First-principles data

According to r2SCAN+rVV10, InGa3S6 in C2/m has a D_calc of 3.98 g/cm³, an energy relative to competing phases of 29 meV/atom and an atomisation energy per atom of 3.80 eV atom⁻¹.